Q: What does r2SCAN+rVV10//rev-vdW-DF2 give for MoO2Cl2 on Si-terminated Mo3Si(110) with 5.9 I atoms per nm² preadsorbed (1.35 nm² cell) (remark: the same calculation in rev-vdW-DF2 missed its lab check on clean surfaces)?
A: The adsorption energy (negative if bound) is -0.79 eV.

Task: estimate the G0W0@ωB97X-D3(BJ)//ωB97X-D3(BJ) result for gaseous SnCl(OH)3 (name: chlorotrihydroxotin) (remark: not checked against measurements).
Answer: binding energy of occupied level 2 (counted from the highest, with levels of like energy grouped) 12.3 eV, binding energy of occupied level 3 (counted from the highest, with levels of like energy grouped) 12.5 eV, binding energy of occupied level 4 (counted from the highest, with levels of like energy grouped) 13.5 eV, binding energy of occupied level 5 (counted from the highest, with levels of like energy grouped) 15.2 eV, binding energy of occupied level 6 (counted from the highest, with levels of like energy grouped) 17.1 eV and binding energy of occupied level 7 (counted from the highest, with levels of like energy grouped) 18.7 eV

Q: What does RPBE give for cubic CdTe [F-43m, No. 216] (in tension along [211], other stresses relaxed)?
A: The true tensile stress (at 1% tensile strain) is 0.36 GPa, the true tensile stress (at 2.5% tensile strain) is 0.87 GPa, the true tensile stress (at 5% tensile strain) is 1.76 GPa, the true tensile stress (at 7.5% tensile strain) is 2.58 GPa, the true tensile stress (at 10% tensile strain) is 3.30 GPa and the true tensile stress (at 12.5% tensile strain) is 3.89 GPa.

Q: What does DFT-LDA give for layered hexagonal AlN alloyed with Zn and Zr (8.33% and 8.33% of the cation sublattice, respectively), flat layers imposed (clamped to the wurtzite phase's (0001) plane at +2% biaxial strain, one quasi-random Al40Zn4Zr4N48 cell) (remark: not checked against measurements)?
A: The lattice constant a is 3.209 Å and the lattice constant c is 4.382 Å.

Task: estimate the r²SCAN result for In-site Tc (Tc_In) in InP (net spin 2 μB at charge +2 and 1 μB at charge +1) (remark: one charge would lose its carrier to a band; such energies were too low in their lab check).
Answer: vertical emission energy if radiative (electron capture at charge +2) 0.97 eV and vertical photoionization energy (hole release from charge +2) 0.06 eV

Task: estimate the HISS + transition-state theory with r2SCAN prefactors result for interstitial H in amorphous In-Ti oxide (In:Ti = 5:1) (155-atom sample no. 2) (remark: a learned potential made the glass; the activation energy is too high, to judge by measurements on In-Ga-Zn oxides).
Answer: activation energy of the defect's diffusivity (charge +1, 100 to 400 °C) 1.65 eV and log10 of the diffusivity's Arrhenius prefactor in cm²/s (charge +1, 100 to 400 °C) 0.0

Task: estimate the r²SCAN result for a B interstitial defect (B_i) in tetragonal IrO2 [P4_2/mnm, No. 136] (most stable site, B next to 4 O) (remark: rough, from a coarse k-mesh).
Answer: relaxation volume 8.3 Å³

Q: What does r2SCAN on PBEsol geometries give for substitutional Ni on the Cu site at the 1/2⟨110⟩ 60° dislocation in cubic Cu [Fm-3m, No. 225] (Burgers vector 1/2⟨110⟩, line along ⟨110⟩, glide plane (111), one defect per 7.6 Å of line) (remark: this method missed its lab check)?
A: The binding energy to the dislocation (positive if they attract) is 0.04 eV.

Task: estimate the HSE06-D3(BJ)//r2SCAN+rVV10 result for the etch step (*GeF)(*Si)2SiF + F2(g) → (*GeF)(*Si)SiF2 + *SiF (F2 breaking the Si-Si back bond) on Si0.5Ge0.5(100)-(2×1), with one F on each dimer atom (at the Si that starts bonded to F at 1.59, Si at 2.35, Si at 2.35 and Ge at 2.47 Å, whose 2.35 Å bond breaks, 1.22 nm² cell) (remark: not checked against measurements; one random arrangement of the alloy).
Answer: reaction energy (from the separated reactants to the product) -7.03 eV

Task: estimate the r2SCAN+rVV10 result for the ligand transfer F* + Hacac → acac* + HF, which hands acac to a top Al atom (originally bonded to 5 F) on α-AlF3 (11-20) surface (1.39 nm² cell) (remark: the saddle may be that of another motion).
Answer: zero-point correction to the activation barrier (from the adsorbed state) -0.01 eV and zero-point correction to the transition-state energy (relative to the separated reactants) 0.01 eV

Q: What does RPBE give for diffusion of the pair of substitutional Cl and a vacancy on Si sites along the (114)[1-10] symmetric tilt grain boundary in C11b MoSi2 (remark: not checked against measurements)?
A: The migration barrier (along [1-10]) is 2.40 eV, the migration barrier (along [22-1]) is 3.68 eV, the migration barrier in the easiest direction minus the bulk's is 1.03 eV and the migration barrier in the easiest direction minus the bulk's, plus the segregation energy is -1.99 eV.

Q: What does HSE06 ΔSCF on r2SCAN+rVV10 geometries give for an F atom (bonded to 2 Hf of the surface; one of 2 alike) of reacted XeF2 (split into Xe (on Hf) and 2 × F (on Hf)) on clean monoclinic HfO2(001) slab (coverage 0.95 per nm²) (remark: its lab check passed, but had no case like this; the surface is metastable, as it has a lower form; other products may be lower)?
A: The core-level F 1s binding energy (from the vacuum level of the adsorbate-free surface, calibrated to one measured line) is 690.28 eV.